Simulation summary

WC run on α-Al2O3(0001) surface [R-3c], thickness t = 6.5 Å finished: electron affinity = 1.96 eV [experimental value: Al2O3 (amorphous): electron affinity 3 eV]
MACE-MPA-0 (machine-learned potential) run on cubic CsI(110) surface, thickness t = 9.9 Å finished: surface energy = 0.15 J/m²
rev-vdW-DF2 run on Mg3ICl5 [P31m], two-dimensional (2D) nanosheet, 1-layer finished: energy of formation = -1.89 eV per atom
DFT (PBE) run on RbCl [R-3m], sulfur-on-chlorine substitution, +1% (111) epitaxial strain, dopant fraction 1/16 finished: substitution energy = 3.41 eV
PET-OMAD-S (machine-learned potential) run on TaW3 [R-3m] finished: bulk modulus = 264 GPa
DFT (PBEsol) run on Ga2AlAs3 [Cm], neutral arsenic vacancy (next to 1 Al and 3 Ga), 30-atom cell, μ_i = μ_i(pure element) (remark: doubtful: it includes the strain energy of another functional's geometry) finished: defect formation energy = 3.60 eV
DFT (LDA) run on GaP, neutral gallium vacancy, 32 atoms per supercell finished: mean outward shift of the defect site's first shell of neighbours = -0.166 Å, largest shift of a host atom = 0.166 Å
vdW-DF-C09 run on TaNbP2 [Imm2], neutral phosphorus vacancy (next to 4 Nb and 2 Ta), 36-atom cell, μ_i = μ_i(pure element) (remark: doubtful: it includes the strain energy of another functional's geometry) finished: defect formation energy = 4.63 eV
optB88-vdW run on GeBi2Se2Te2 [R-3m] finished: energy of formation = -0.07 eV per atom
DFT (PBEsol) run on Ge11Si [P3m1], neutral silicon-on-germanium antisite defect (site 7 of 11), 36 atoms per supercell finished: computed gap between filled and empty levels = 0.085 eV
MACE-MPA-0 (machine-learned potential) run on NbWTe4 [P-6m2], neutral tungsten-on-niobium antisite defect, 24-atom cell, μ_i = μ_i(pure element) (remark: doubtful: it includes the strain energy of another functional's geometry) finished: defect formation energy = 1.37 eV
DFT (PBE) run on RbTlO(100) surface [P4/nmm], thickness t = 5.1 Å finished: ionization potential = 3.59 eV
DFT (PBE) run on PdNiSi2 [P21/m] finished: lattice constant a = 5.428 Å, lattice constant b = 3.402 Å, lattice constant c = 5.931 Å
DFT (PBEsol) run on TiVO4 [Pmc21] finished: lattice constant a = 3.769 Å, lattice constant b = 8.710 Å, lattice constant c = 5.830 Å, density = 2.825 g/cm³, mean distance to the nearest neighbour = 1.816 Å, mean distance from Ti to its 5 nearest neighbours = 1.890 Å
r2SCAN+rVV10 run on Ag3In2BiO6 [C2/m] finished: energy of formation = -1.12 eV per atom
HSE06@PBE run on AgCl(10-10) surface [P63mc], thickness t = 10.9 Å finished: electron affinity = 4.72 eV [experimental value: AgCl (Fm-3m): electron affinity 3 eV]
MACE-MPA-0 (machine-learned potential) run on BaHfCCl [R3m], neutral Cl vacancy, 28-atom cell, from the pure elements finished: defect formation energy = 3.91 eV
DFT (PBE) run on Ti2SiGe [C2/m], neutral silicon-on-germanium antisite defect, biaxial ε_∥ = +2.4%, (001) plane in the ordered lattice's basis, cell size 36 atoms, μ_i at pure-element values finished: defect formation energy = -0.20 eV
CHGNet 0.3.0 (machine-learned potential) run on MnBiRu2O6 [R3] (remark: doubtful: it relaxed to a cell whose proportions differ from the given one's by over 8%) finished: bulk modulus = 131 GPa
DFT (PBEsol) run on MgSO4 [Cmcm], neutral O vacancy (3-fold site), 36-atom cell, from the pure elements finished: defect formation energy = 3.57 eV
RPBE run on baddeleyite TiO2(010) surface, thickness t = 7.3 Å (remark: doubtful: it includes the strain energy of another functional's geometry) finished: surface energy = 1.44 J/m² [experimental value: TiO2 (rutile, P42/mnm): mean surface energy 2.2 J/m² (surface enthalpy)]
DFT (PBEsol) run on Sn2GeSiO8 [P-1] finished: volume = 10.3 Å³ per atom
PBE+D3 run on SnSiO4 [P-421m], (100) surface, 11.3 Å film finished: electron affinity = 5.72 eV
DFT (PBE) run on InP, (110) slab, approx. thickness 8 Å, Bi instead of the outermost P finished: computed band gap = 0.17 eV